crystal, symmetry, system, method, result
CaPd4Sn2 intermetallic, #136, -, DFT-r2SCAN, modulus of rigidity (G) 23 GPa; modulus of elasticity in tension 64 GPa
magnesium mercury cadmium telluride (Mg2HgCdTe4), #121, -, G0W0 with spin-orbit coupling, calculated band gap 1.95 eV
ScPt2In2, P-3m1, -, r²SCAN+rVV10, formation enthalpy -0.90 eV per atom
Sc2SbTe, #194, -, r²SCAN+rVV10, particle elongation (Gibbs–Wulff construction) 1.2; flatness of the equilibrium crystal shape 1; fraction of the Wulff shape covered by the predominant {hkl} family 44 %; mean surface energy of the equilibrium morphology 0.96 J/m2; energy of formation for a particle 5 nanometres in size -1.094 eV per atom; Wadell sphericity of the Wulff polyhedron 0.95
BaAu2In2 intermetallic, #62, (113)-oriented surface, DFT-r2SCAN, work function Φ 3.44 eV
LaInTeO6, P-31c, -, DFT-r2SCAN, magnetic moment 0.00 μB per atom
CdAlSbS, Cc, -, r²SCAN+rVV10, average volume per atom 26.5 Å³ per atom
Ca4Au3Ga intermetallic, #25, (012)-oriented surface, the study of adsorption in HSE06 (starting from r²SCAN's structures), ΔE_H* (HSE06) -0.686 eV
Ti4TaIr, P4/mmm, (111) surface, DFT-r2SCAN, work function Φ 4.20 eV
LaTiO2N, #24, -, DFT-r2SCAN, density 6.29 g/cm3; energy relative to competing phases -3 meV atom⁻¹; atomization energy per atom 6.80 eV per atom
LaMg6Zn4 intermetallic, #187, (20-21)-oriented surface, DFT-r2SCAN, surface energy γ 0.97 J/m2
Bi2SeS2, #62, -, HSE06+D3, calculated smallest valence-to-conduction band separation at the same k-point 1.51 eV; calculated band gap including spin-orbit coupling 1.04 eV; density 7.59 g/cm3; energy relative to competing phases 0 meV atom⁻¹